Calculated properties

Crystal; Case; Theory; Remark; Result
the reaction Rh(chd)* + O* → Rh(cyclo[CH2CHCHCHCHCH])* + OH* on Rh(100); chd: 1,3-cyclohexadiene; harmonic transition-state theory on rev-vdW-DF2; "this method missed its lab check on barriers; a lower path, on which other bonds change too, may exist"; "log10 of the forward rate constant in site⁻¹ s⁻¹ at 200 °C and unit coverages 3.3; log10 of the forward rate constant in site⁻¹ s⁻¹ at 300 °C and unit coverages 4.9; log10 of the forward rate constant in site⁻¹ s⁻¹ at 400 °C and unit coverages 6.1"
bare (110) face of InP; "surface P atom (bonded to 3 In, and to C of the adsorbate; 0.2 Å below the adsorbate-free surface's top heavy atom) beside intact adsorbed hexafluoroacetylacetone (enol), coverage 0.68 per nm²"; HSE06 ΔSCF on r2SCAN+rVV10 geometries; its lab check passed, but had no case like this; "EB(P 2p3/2) (adsorbate-free surface E_vac = 0, calibrated to one experimental line) 134.22 eV; P 2p3/2 core-level shift with respect to the substrate line 0.88 eV"
hydroxylated (0001) surface of wurtzite ZnO with 5.6 bridging OH groups per nm²; "Al atom (in C4H10Al; bonded to 2 C, and to 2 O of the surface) of reacted AlEt3 (split into C4H10Al (on O) and C2H5 (on Zn)), coverage 0.92 per nm²"; PBEsol ΔSCF on r2SCAN+rVV10 geometries; "its lab check passed, but had no case like this; the slab has an unscreened polarization field; the slab's own field lowers the top's lines by roughly 0.2 eV against the substrate's; its calibration, in a metal, may not carry over; other products may be lower"; EB(Al 2p3/2) (adsorbate-free surface E_vac = 0, calibrated to one experimental line) 76.33 eV
Ge dangling bond backed by two Si and one Ge near the interface of SiO2 on relaxed Si0.75Ge0.25(001); 0.9 Å into the Si0.75Ge0.25 from interface 1, total charge +1, reaction: Ge-H → bare Ge + H in a nearby bond; HSE06; "one path at one site in one model; this method missed its lab check"; saddle-point energy relative to the isolated neutral passivated site and a hole at the top of the Si0.75Ge0.25 valence band 2.42 eV